First-principles data

When MgTiN2 (R-3m, No. 166) is calculated with HSE, the calculated E_gap is 1.29 eV.
When BaZnSi (P63/mmc, No. 194) is calculated with GGA-PBE, the net magnetization is 0.00 μB/atom.
When CrRuOs (Ama2, No. 40) is calculated with r²SCAN, the volume per atom is 13.4 Å3/atom.
When NaLa2NiO6 (R-3, No. 148) is calculated with r²SCAN+U, the max. atomic moment is 0.17 μ_B, the net magnetization is 0.10 T, the modulus of the electron spin polarization P(E_F) is 100 % and the energy gain of the FM state over the most stable alternative spin configuration is 56 meV per magnetic atom.
When MnSn2Se3 (P21/m, No. 11) is calculated with r²SCAN, the volume per atom is 28.1 Å3/atom.
When Ac2CoMnO6 (Fm-3m, No. 225) is calculated with r²SCAN+U, the volume per atom is 12.2 Å3/atom.
We ran r²SCAN+rVV10 on Na3AuS2 (R-3c, No. 167) and found that its ρ is 4.02 g cm⁻³, its decomposition energy (negative if stable) is -22 meV atom⁻¹ and its cohesion energy is 3.26 eV per atom.
We ran r²SCAN on Pm2Nb3O10 (I4/mmm, No. 139) (remark: 4f moments left out) and found that its net magnetization is 0.00 μB/atom.
When IrSbSe (Pca21, No. 29) is calculated with HSE, the calculated minimum vertical gap between the valence and conduction bands is 1.99 eV.
We ran r²SCAN on NaTlSe2 (R-3m) and found that its volume per atom is 25.4 Å3/atom.
We ran GGA-PBE on Li5Mn3Al2O10 (P-1, No. 2) and found that its max. atomic moment is 3.08 μ_B, its net magnetization is 0.00 T and its energy gain of the FM state over the most stable alternative spin configuration is -92 meV per magnetic atom.
We ran DD-r²SCANH with spin-orbit coupling on Li3AsSe4 (I-42m) and found that its DD-r2SCANH minimum direct gap minus fundamental gap is 0.04 eV.